Simulation summary

P_Si–N_i in 4H-silicon carbide (4H polytype, charge +1, spin 1/2, on the quasi-cubic site of Si, about C1 symmetry, nucleus: C with 1 P at 1.80 Å and 3 Si at 1.88 to 1.93 Å, 2.72 Å from the atom with the most spin) was studied in r2SCAN on HSE06 geometries (remark: in a test radical the isotropic part was over 25% off the all-electron value), where its carbon-13 contact hyperfine coupling equals 19.9 MHz and its axial component b of the carbon-13 hyperfine tensor (A∥ = a + 2b) equals 3.37 MHz.